First-principles data

| Formula | Space group | Case | Functional | Remark | Result |
|---|---|---|---|---|---|
| wurtzite-type ZnO(10-10), clean surface | - | top Zn atom (originally bonded to 3 O) carrying 2 SCH3 (the surface has 2 H on its O atoms), A = 1.34 nm² per surface cell | r²SCAN+rVV10 | a state may be metastable | Bader partial charge on the zinc atom 1.08 e; total Bader charge of the ligands -0.83 e; outward atomic displacement of Zn 1.77 Å; length of the shortest bond between Zn and a surface atom 2.04 Å; remaining surface coordination of the Zn atom, ligands excluded 2 |
| beta-Si3N4 | P63/m, #176 | Zn(i) defect | r2SCAN | - | Bader charge on Zn for defect charge state q = +2 1.18 e; Bader charge on Zn for defect charge state q = +1 0.64 e; Bader charge on Zn for defect charge state q = 0 0.06 e; Bader charge on Zn for defect charge state q = -2 0.07 e |